crystal; case; theory; remark; result
germanium (100) surface in the 2×1 reconstruction with one hydrogen atom bonded to each dimer atom; "N atom (in C6H18N3Ti; bonded to 2 C and Ti; one of 3 alike) of the adsorbed product of the step Ge-H* + Ti(NMe2)4 → Ge-Ti(NMe2)3* + HNMe2, coverage = 0.78/nm2"; r2SCAN on r2SCAN+rVV10 geometries; the product may have lower forms; "N Bader charge (ground state) -1.26 e; Bader atomic charge q(N) in the core-hole final state, hole charge counted -1.19 e; number of electrons gained by the adsorbate on core-hole formation from Bader analysis, which overestimates the charge transfer 0.26"
hydroxylated (111) surface of bixbyite-type In2O3 with a bridging OH coverage of 3.4 nm⁻²; "N atom (in H3N2; bonded to H and N, and to 2 In of the surface) of the adsorbed product of the step OH* + N2H4 → NHNH2* + H2O, coverage = 0.56/nm2"; r2SCAN on r2SCAN+rVV10 geometries; the product may have lower forms; "N Bader charge (ground state) -0.88 e; Bader atomic charge q(N) in the core-hole final state, hole charge counted -0.86 e; number of electrons gained by the adsorbate on core-hole formation from Bader analysis, which overestimates the charge transfer 0.38"
bare β-Si3N4(0001); N atom (bonded to C and W, and to Si of the surface) of intact adsorbed W(NtBu)2(NMe2)2, coverage 0.67 per nm²; r2SCAN on r2SCAN+rVV10 geometries; "the surface is metastable, as it has a lower form; partly dissociated, with a bond stretched by over 18%"; N Bader charge (ground state) -1.51 e
NH2/H-terminated AlN(10-10) (one NH2 on each top-layer Al, one H on each top-layer N); "surface N atom (bonded to 2 H and Al, and to In of the adsorbate; accepting an H bond from N, donating 2 H bonds to N; 0.1 Å above the adsorbate-free surface's top heavy atom) beside intact adsorbed InMe3, coverage = 1.08/nm2"; r2SCAN on r2SCAN+rVV10 geometries; -; "N Bader charge (ground state) -1.58 e; Bader atomic charge q(N) in the core-hole final state, hole charge counted -1.41 e"
additional N atom in a-Ta75Si25; in one cell, at the highest saddle of the easiest endless path, with nearby atoms Si 1.82, Ta 2.12, Ta 2.14, Ta 2.36, Ta 2.44, Ta 2.65 Å away; r²SCAN; a learned potential made the glass; "partial charge on nitrogen from Bader analysis -1.88 e; rough estimate of the partial volume of nitrogen 4.3 Å³; largest single-atom displacement in the host matrix (species: Si) 0.77 Å"
bare Mo(110) surface; "N atom (bonded to 2 C and Al, and to Mo of the surface; one of 3 alike) of intact adsorbed Al(NMe2)3, coverage = 0.89/nm2"; r2SCAN on r2SCAN+rVV10 geometries; -; "N Bader charge (ground state) -1.45 e; Bader atomic charge q(N) in the core-hole final state, hole charge counted -1.30 e; number of electrons gained by the adsorbate on core-hole formation from Bader analysis, which overestimates the charge transfer 0.66; spread of the N 1s initial-state shifts across like atoms (highest minus lowest) 0.13 eV"
NH-terminated TiN(111) (1 ML of NH on the sites of the next N layer); "N atom (in C7H13N2Ti; bonded to 2 H and Ti; accepting an H bond from N, donating an H bond to N) of the adsorbed product of the step N-Ti(C5H5)(NMe2)2* + NH3 → N-Ti(C5H5)(NH2)(NMe2)* + HNMe2 (earlier: TiCp(NMe2)3 binds at N-H and loses NMe2 as HNMe2), coverage = 1.08/nm2"; r2SCAN on r2SCAN+rVV10 geometries; "an idealized termination; the product may have lower forms"; N Bader charge (ground state) -1.29 e
monoclinic ZrO2(010) sandwiched between TiN(001) electrodes with an excess of 5.5 O atoms/nm²; "N atom (bonded to 4 Ti at 1.94 to 2.29 Å and 1 La at 2.40 Å; bonded to the added La; 0.3 Å into the electrode from the electrode's outer plane) at La on Ti's site (0.6 Å outside the electrode's outer plane) in a stack"; r²SCAN; one small model of the interface; N Bader charge (ground state) -1.59 e